First-principles data

* W on an Al site at the Σ3 (112)[1-10] symmetric tilt grain boundary of L1_2-ordered Al3Sc, 1 solute atom per 1.64 nm²: RPBE (remark: not checked against measurements; the cut leaves faces that lie above the crystal's plain ones) Rice-Wang change in work of separation per solute atom, solute at its most stable site on either fracture surface (negative if embrittling) 0.41 eV
* α-aluminum(III) oxide, zinc–hydrogen defect pair (Zn_Al–H_i), total spin moment of 0 μB in the 0 charge state and 1 μB in the -1 charge state, with a metastable structure in the -1 charge state: HSE06 (remark: one charge is never the lowest (negative U); other motions may carry the capture; one vibration describes it poorly; from an extrapolated curve; such barriers missed their lab check, and real ones can be far lower) Marcus barrier for hole capture in charge state -1 0.37 eV
* O vacancy near the interface of a-Al2O3 on ML MoS2, at a depth of 2.8 Å in amorphous Al2O3 from interface 2, 3-fold coordinated by Al: r²SCAN+rVV10 (remark: one site in one model; shallow levels aren't counted; a nearby site is lower; a lower state of another sort isn't counted; a lower structure may be missing) most stable charge state from VBM to CBM of ML MoS2 2 e
* water attack on a SiF3-CH(SiH3)2 cluster representing SiC or SiCO with Si–C bond rupture in aqueous medium, 3 additional explicit water molecules, pure water, associative mechanism: ωB97M-V/SMD//B3LYP-D4 (remark: this method missed its lab check; a structure keeps a stray imaginary mode) relative Gibbs energy of the post-reaction complex (25 °C, separated reactants as zero) -56.7 kJ mol⁻¹
* Si3Ge:V (P-4m2, [V] = 7.5×10²⁰ cm⁻³, 2.08% of Si sites), ordered alloy, periodic neutral dopants, 2Si+2Ge neighbor site, undoped r2SCAN lattice parameters, site sym. mm2, w/o SOC: LAK on r²SCAN geometries (remark: not checked against measurements; another form is close in energy, and other methods may prefer it) theoretical majority-spin in-gap impurity band centroid above the valence band edge 0.54 eV, theoretical E_min − E_VBM for the majority-spin impurity band in the gap 0.43 eV, theoretical upper limit of the majority-spin band of impurity gap states above the valence-band maximum (VBM) 0.60 eV, occupation of the spin-up (majority) impurity band in the bandgap 0.0 %, proportion of the impurity-induced majority-spin gap states residing on vanadium 86 %, combined contribution of the sites adjacent to the V dopant to the spin-majority defect band in the gap 3 %
* O-site vacancy in 1:2 Ga:Zn amorphous oxide (cation atomic ratio), E_F − E_CBM = 0, Δμ = 0 with respect to ½O2: DD-PBE0 (remark: a learned potential made the glass; not checked against measurements) formation energy standard deviation among defect sites, charge +2 0.62 eV
* 4H-carborundum, arsenic–fluorine defect pair (As_Si–F_C), 4H polytype, charge +1, spin 1/2, on the hexagonal site of Si and the quasi-cubic site of C, about C1 symmetry, nucleus: As with 3 C at 1.96 to 2.00 Å, part of the defect, 3.16 Å from the atom with the most spin: PBEsol on HSE06 geometries (remark: the isotropic part lacks core polarization; in a test radical the isotropic part was over 25% off the all-electron value) ⁷⁵As isotropic hyperfine coupling constant a_iso 861 MHz, axial component T of the As-75 hyperfine tensor (A∥ = a_iso + 2T) 20.0 MHz
* Ir atom inserted into amorphous In2O3, Fermi level at the middle of the band gap: r2SCAN (remark: not checked against measurements; a learned potential made the glass; no lower charge was tried; the cell was lower at charge 0, +1, +2 and +3, which isn't counted) energetically favoured charge state -1 e